Calculated properties

Calculations on Mg3AsBr3 (Pm-3m) with r²SCAN+rVV10 yield a formation enthalpy of -1.3 eV per atom.